DFT results

Be$_3$Tc (P4/mmm), nonmagnetic calculation by r²SCAN → volume per atom 9.5 Å³ per atom